First-principles data

* CH* dissociation to C* and H* on the Al/Sc termination of Al$_3$Sc(111): harmonic transition-state theory on optB88-vdW//rev-vdW-DF2 (remark: the same calculation in rev-vdW-DF2 missed its lab check on barriers; an adsorbed atom has sunk below the surface) log10 of the site-normalized backward rate constant in s⁻¹ at unit coverages, 300 °C -2.4
* GaN in P63mc, P on N's site at the I1 stacking fault on (0001), charge 0: DFT (r2SCAN) Q$_{Bader}$(P), site nearest the fault plane -1.10 e, distance between phosphorus and its closest atom, for P on the site nearest the fault plane 2.2 angstrom, Bader charge of P far from the fault -1.11 e, nearest-neighbor distance of P far from the fault 2.199 angstrom, defect relaxation volume away from the fault, in the bulk-like region 14.4 Å3
* α-Al$_2$O$_3$, Al-site Si paired with a H interstitial defect (Si$_\text{Al}$–H$_\text{i}$), charge 0, C1 symmetry, local vibrational mode: the 2nd highest of 3, a bend or wag of H across its bond to Si: RPBE at r2SCAN's lattice (remark: the structure may be metastable in r2SCAN) harmonic frequency 1249 cm⁻¹
* second transition state in the aqueous oxidation of the Si-Si bond of SiH2(OH)-Si(SiH3)2GeH3 (a cluster model of SiGe) by H2O2, 3 further explicit waters, etchant at 1 mol/L, multistep oxidation; at this point: H transfer: B3LYP-D4/C-PCM Si-Si bond distance (bond to the leaving group) 2.393 angstrom, magnitude of the unstable-mode frequency 519 cm⁻¹
* an antiparallel bilayer of SnS2 in AbC AcB stacking, under a vertical pressure of 4 GPa, sites lettered from the bottom, anions in capitals: rev-vdW-DF2 (remark: not checked against measurements) electrostatic potential jump from the vacuum below to the vacuum above 61.2 mV, interlayer shear mode (SM) frequency for rigid layers 34.8 cm⁻¹, rigid-layer breathing mode frequency 56.1 cm⁻¹, atom-averaged electrostatic potential of the upper layer minus that of the lower layer 61.0 mV
* amorphous InGaZnO$_4$ with a low mass density of 5.24 g cm⁻³, In atom (bonded to 4 O; to 5 O without the defect; 3.75 Å from the defect) at interstitial H (charge -1; as a hydroxyl; nearest metals Ga at 2.4 Å, Zn at 2.5 Å, Ga at 3.1 Å, Ga at 3.6 Å and Zn at 3.6 Å): DFT (r2SCAN) (remark: not checked against measurements; a learned potential made the glass; it may ionize in a larger cell; metals trap two of the electrons, and in HSE06 such forms are almost never as stable as charge +1; includes a lasting rearrangement of the glass; without the cell's charged background, about 0.2 eV higher per unit of positive charge; with the core hole its sign may differ) In 1s binding energy shift without final-state effects, relative to the In average in the defect-free film 0.36 eV, defect-induced initial-state shift in the In 1s binding energy of the same atom 0.04 eV
* m-HfO$_2$, Hf-site W (W$_\text{Hf}$), charge 0, spin 1, about C1 symmetry, nucleus: Hf with 7 O at 2.04 to 2.25 Å, 3.41 Å from the atom with the most spin, mean of 2 alike: DD-PBE0 on HSE06 geometries Voronoi atomic spin population ρ 0.006 electrons
* α-cristobalite SiO$_2$(101) slab with single (Q3) silanols at a coverage of 4.9 nm⁻², surface Si atom (bonded to 3 O, and to Si of the adsorbate; 1.7 Å below the adsorbate-free surface's top heavy atom) beside reacted SiF2 (turned into F2HOSi (with OH from the slab, on Si)), θ = 0.61 nm⁻²: r2SCAN+rVV10 (remark: other products may be lower) minimum bond distance r$_{min}$(Si–O) 1.62 angstrom, longest Si–O bond length 1.63 angstrom, Si–Si bond length to the adsorbate 2.34 angstrom
* bare Pt(111), reaction Hf(NMe2)4 → C8H23HfN4* + H* (by C-H scission; Hf(NMe2)4 = tetrakis(dimethylamido)hafnium) at a full inhibitor layer of acetylacetone (enol) (bound by Hacac → C5H7O2* + ½ H2; 2.4 per nm²), 1.67 nm² cell, gas at 10 Pa: transition-state theory on r2SCAN+rVV10 (remark: not checked against measurements; assumes that the H is carried off; with estimated vibrations) log₁₀ of the net reaction rate per surface site (s⁻¹) at 150 °C, side reactions ignored -1.5, log₁₀ of the net reaction rate per surface site (s⁻¹) at 250 °C, side reactions ignored -2.4, log₁₀ of the net reaction rate per surface site (s⁻¹) at 350 °C, side reactions ignored -2.9
* Zr$_2$SnC MAX phase, r2SCAN-optimized geometry: r2SCAN + Boltzmann transport with a constant relaxation time (remark: this method missed its lab check on Hall coefficients for a constant mean free path; a component's sign depends on the scattering that is assumed) 295 K ordinary Hall coeff. (low field, B along a, − for electrons, + for holes) -4.08 ×10⁻¹⁰ m³/C, low-field ordinary Hall coefficient R$_H$ at 295 K for B ∥ c -1.07 ×10⁻¹⁰ m³/C, orientation-averaged normal Hall coefficient at 295 K (low field, negative for n-type conduction) -3.08 ×10⁻¹⁰ m³/C
* isolated Na⁰–Ru⁰ atom pair, lowest state found, E$_{int}$/V$_{nn}$, with V$_{nn}$ the nuclear repulsion energy: scalar-relativistic r2SCAN (remark: not checked against measurements) screening function φ(1.8 Å) 0.000660, screening function φ(2 Å) 0.000180, screening function φ(2.2 Å) -0.000120, screening function φ(2.4 Å) -0.000301
* gas-phase reaction PtBr → Pt + Br: r2SCAN-D4//PBE0-D3(BJ) (remark: not checked against measurements; spin-orbit coupling is treated only roughly; a ground state's spin is unsure; the program warned about an electronic state) BDE at 298 K 281.6 kJ mol⁻¹